Within HSE06@PBE, a neutral Mo-on-W antisite defect (site 2 of 3) in monoclinic W3MoS2Se6 in Pm (supercell of 24 atoms) is found to have a computed largest energy gap near the Fermi level of 1.230 eV and a computed E_gap (HOMO-LUMO) of 1.230 eV.